FeN4 (P-1) ((001) plane strained biaxially by -3%) was studied in HSE06, where its largest atomic spin magnetic moment equals 0.002 μ_B.
Cu2SrF6 (P-31m) was studied in r2SCAN, where its largest atomic spin magnetic moment equals 0.784 μ_B.
Within HSE06, LaOsH6 (R-3m) (on the lattice of ThOsH6) (remark: doubtful: the result may have an error that comes from the set-up or the analysis) is found to have a largest atomic spin magnetic moment of 0.438 μ_B.
Ga2FeSe4 (P-42m) was studied in LAK (remark: not the ground state), where its largest atomic spin magnetic moment equals 3.451 μ_B.
Within PBEsol+SOC, MoSrF6 (P312) ((11-20) plane strained biaxially by -0.8%) is found to have a largest atomic spin magnetic moment of 1.663 μ_B and a magnitude of the largest atomic orbital magnetic moment of 0.502 μ_B.
Ga4Co3Fe (P4/mmm) was studied in LDA, where its largest atomic spin magnetic moment equals 1.583 μ_B.
HfMnBr6 (R-3) was studied in HISS, where its largest atomic spin magnetic moment equals 4.712 μ_B.
Li2CrInO4 (C2/m) was studied in r2SCAN0, where its largest atomic spin magnetic moment equals 2.897 μ_B.
NbFeO4 (F222) was studied in SOGGA11-X, where its largest atomic spin magnetic moment equals 4.261 μ_B.
Within r2SCAN0, LiFeSn2O6 (R3) (remark: not the ground state) is found to have a largest atomic spin magnetic moment of 4.315 μ_B.
MoVF6 (R-3) (+1.5% [11-20] uniaxial strain) was studied in HSE06, where its largest atomic spin magnetic moment equals 2.002 μ_B, its elastic strain energy equals 0.331 meV atom⁻¹ and its σ (uniaxial, tension positive) equals 0.537 GPa.
BaCoS2O8 (C2/m) was studied in r2SCAN+rVV10, where its largest atomic spin magnetic moment equals 2.656 μ_B.